Computed values

bare W(110), surface W atom (bonded to H and 10 W, and to Si of the adsorbate; level with the adsorbate-free surface's top heavy atom) beside reacted SiHMe3 (split into C3H9Si (on W) and H (on W)), coverage 0.88 per nm²
functional: r²SCAN on r²SCAN+rVV10 geometries
remark: other products may be lower
Bader charge on W in the ground state: 0.19 e
final-state partial charge on W from Bader analysis, including the charge of the core hole: -0.44 e

hexagonal La2O3 [P-3m1], Fe_La, charge-state-specific ground-state geometry
functional: r²SCAN
remark: not checked against measurements
V_rel (q = +1, EF = VBM): -3.0 Å3
relaxation volume of the defect with charge +1, electron chemical potential at the CBM: -2.7 Å3

AlCl3 on OH/H-terminated GaN(10-10), one OH per top Ga and one H per top N, coverage 1.01 per nm², reacted: split into AlOHCl2 (with OH from the surface, on O) and Cl (on Ga), 1 Al-Cl bond opened
functional: r²SCAN+rVV10
remark: not checked against measurements; counts from the monomer, though the vapour can be largely dimers; other products may be lower
reactive adsorption energy E_ads vs. gas-phase adsorbate (more negative = stronger binding): -2.65 eV

NH2 adsorbed on (111)-oriented rhodium after prior adsorption of 1.9 C₅H₅ groups per nm², periodic surface cell of 1.57 square nanometres
functional: optB88-vdW//rev-vdW-DF2
remark: the same calculation in rev-vdW-DF2 missed its lab check on clean surfaces; the clean surface's cell may differ in width
E_ads − E_ads(clean surface), positive if weaker: 0.15 eV

gaseous SiHCl2Br⁻, doublet, anion of: bromodichlorosilane
functional: ωB97X-D3(BJ)
Br-Si-H bond angle: 93 deg
θ(Cl–Si–Cl): 99 deg
smallest Cl–Si–H bond angle: 96 deg
largest Cl–Si–H bond angle: 103 deg

amorphous In-Ga-Zn-O (In:Ga:Zn = 1:1:2), In atom (neighbours O at 2.16, 2.19, 2.21, 2.21, 2.25 and 2.31 Å; nearest metal Zn at 3.04 Å; 4.95 Å from the defect) at an O vacancy holding one H (charge 0; as H on metal; the missing O was bonded to 1 In and 3 Zn; nearest metals Zn at 1.7 Å, In at 1.9 Å, Zn at 2.1 Å, Zn at 2.6 Å and Zn at 3.5 Å)
functional: HSE06 on r²SCAN geometries
remark: not checked against measurements; a learned potential made the glass; it may ionize in a larger cell; this method's Ga and In couplings were 30 to 70% too small in two measured radicals; the isotropic part lacks core polarization; this form is never the stable one in HSE06
isotropic part of the ¹¹⁵In hyperfine tensor: 147 MHz
principal hyperfine parameter Aii of ¹¹⁵In (smallest in magnitude): 144 MHz
middle eigenvalue of the In-115 hyperfine matrix (ordered by magnitude): 144 MHz
largest-magnitude principal value of the ¹¹⁵In hyperfine tensor: 154 MHz

gas-phase reaction Rh(allyl)(C2H4)2 + NH3 → Rh(NH2)(C2H4)2 + propene
functional: transition-state theory on CCSD(T)//PBE0-D3(BJ)
remark: not checked against measurements; the saddle lies below the separated products; the barrier from the reactants' complex may be much higher
lg(k′/s⁻¹) at 200 °C and 100 Pa coreactant partial pressure, pseudo-first-order: -8.6
lg(k′/s⁻¹) at 300 °C and 100 Pa coreactant partial pressure, pseudo-first-order: -6.8
lg(k′/s⁻¹) at 400 °C and 100 Pa coreactant partial pressure, pseudo-first-order: -5.4

adsorbed Cl atom on AlN(10-10) with every outermost Al capped by one OH and every outermost N by one H, coverage of 1.08 × 10¹⁴ cm⁻²
functional: r²SCAN+rVV10
remark: the surface is metastable, as it has a lower form
net Bader charge of the adsorbate: -0.28 e
adsorbate-induced shift of the vacuum level: 0.45 eV
absolute value of the Hirshfeld magnetic moment on the adsorbate: 0.64 μB